Calculated properties

Compound & Space group & Functional & Result \\
\hline
RbOsCl2F6 & Pmmn & r2SCAN+rVV10 & in-plane conduction-band effective mass 3.6 m₀; density of states effective mass for electrons 6.3 m₀; 300 K effective density of conduction-band states N$_{C}$ 3.9e+20 per cm³; separation between the lowest conduction band and the next one of the same spin 0.05 eV; hole effective mass 24 m₀; m$_{h}$* (∥ layers) 19 m₀ \\
SiTeS & P2$_{1}$/c & r2SCAN+rVV10 & in-plane conduction-band effective mass 0.50 m₀; density of states effective mass for electrons 2.2 m₀; 300 K effective density of conduction-band states N$_{C}$ 8.1e+19 per cm³; energy of the next conduction band above the lowest one 0.00 eV; hole effective mass 2.0 m₀; m$_{h}$* (∥ layers) 2.3 m₀ \\
Tl$_{3}$AgS$_{2}$ & C2/m & r2SCAN+rVV10 & in-plane conduction-band effective mass 0.46 m₀; density of states effective mass for electrons 1.3 m₀; 300 K effective density of conduction-band states N$_{C}$ 3.6e+19 per cm³; energy of the next conduction band above the lowest one 0.50 eV; hole effective mass 0.72 m₀; m$_{h}$* (∥ layers) 1.2 m₀ \\
CaSO$_{4}$·2H$_{2}$O gypsum & - & r2SCAN+rVV10 & in-plane conduction-band effective mass 0.55 m₀; density of states effective mass for electrons 0.54 m₀; 300 K effective density of conduction-band states N$_{C}$ 1e+19 per cm³; energy of the next conduction band above the lowest one 1.46 eV; hole effective mass 14 m₀; m$_{h}$* (∥ layers) 11 m₀ \\
Bi$_{4}$(P$_{2}$Se$_{6}$)$_{3}$ & P2$_{1}$/c & r2SCAN+rVV10 & in-plane conduction-band effective mass 0.57 m₀; density of states effective mass for electrons 1.1 m₀; 300 K effective density of conduction-band states N$_{C}$ 2.8e+19 per cm³; energy of the next conduction band above the lowest one 0.00 eV; hole effective mass 2.0 m₀; m$_{h}$* (∥ layers) 1.6 m₀ \\
C6H18N2O10Te2V2 & P21/c & r2SCAN+U+rVV10 & in-plane conduction-band effective mass 8.8 m₀; density of states effective mass for electrons 13 m₀; 300 K effective density of conduction-band states N$_{C}$ 1.1e+21 per cm³; energy of the next conduction band above the lowest one 0.00 eV; hole effective mass 6.1 m₀; m$_{h}$* (∥ layers) 4.0 m₀ \\
NbIrSe$_{4}$ & Pmn2$_{1}$ & r2SCAN+rVV10 & in-plane conduction-band effective mass 0.68 m₀; density of states effective mass for electrons 2.8 m₀; 300 K effective density of conduction-band states N$_{C}$ 1.2e+20 per cm³; energy of the next conduction band above the lowest one 0.00 eV; hole effective mass 1.6 m₀; m$_{h}$* (∥ layers) 1.8 m₀ \\
MnBrCl & C2/m & r2SCAN+U+rVV10 & in-plane conduction-band effective mass 1.4 m₀; density of states effective mass for electrons 5.8 m₀; 300 K effective density of conduction-band states N$_{C}$ 3.5e+20 per cm³; separation between the lowest conduction band and the next one of the same spin 0.19 eV; hole effective mass 1.8 m₀; m$_{h}$* (∥ layers) 1.2 m₀ \\
SbS$_{2}$ & C2/m & r2SCAN+rVV10 & in-plane conduction-band effective mass 0.57 m₀; density of states effective mass for electrons 0.67 m₀; 300 K effective density of conduction-band states N$_{C}$ 1.4e+19 per cm³; energy of the next conduction band above the lowest one 1.34 eV; hole effective mass 0.67 m₀; m$_{h}$* (∥ layers) 0.55 m₀ \\
PuPS$_{4}$ & P-1 & r2SCAN+rVV10 & in-plane conduction-band effective mass 5.4 m₀; density of states effective mass for electrons 7.9 m₀; 300 K effective density of conduction-band states N$_{C}$ 5.6e+20 per cm³; separation between the lowest conduction band and the next one of the same spin 0.04 eV; energy distance to the bottom of the conduction band of opposite spin 0.97 eV; hole effective mass 17 m₀ \\
Cu(OH)F & P2$_{1}$/c & r2SCAN+rVV10 & in-plane conduction-band effective mass 3.8 m₀; density of states effective mass for electrons 7.3 m₀; 300 K effective density of conduction-band states N$_{C}$ 4.9e+20 per cm³; separation between the lowest conduction band and the next one of the same spin 0.27 eV; hole effective mass 7.4 m₀; m$_{h}$* (∥ layers) 5.7 m₀ \\
Lu(IO$_{3}$)$_{3}$ & P2$_{1}$/c & DFT (r2SCAN) & in-plane conduction-band effective mass 2.8 m₀; density of states effective mass for electrons 4.8 m₀; 300 K effective density of conduction-band states N$_{C}$ 2.6e+20 per cm³; energy of the next conduction band above the lowest one 0.00 eV; hole effective mass 9.7 m₀; m$_{h}$* (∥ layers) 12 m₀ \\